Compound  Symmetry  System  observed  Method  Result
Nb₂KRbO₆  P4/mmm  uniaxial strain ε = +0.8% along [001]  -  TPSS  theoretical band gap 1.56 eV
W3MoS4Se4  Cm  -  -  PBE+D3(BJ)  hole mass (harmonic mean over directions) 0.780 m_e
NiCo₃Si₈  R3̄m  uniaxial strain ε = +0.5% along [112̄0]  -  PET-OMAD-S (machine-learned potential)  energy relative to the unstrained cell 0.223 meV/atom; uniaxial stress, positive in tension 1.139 GPa
CoNi3  Cmmm  -  Co0.25Ni0.75 (alloy, fcc, Fm-3m): saturation moment per atom = 0.876 μB (298 K)  PBEsol  net moment 0.91 μB/atom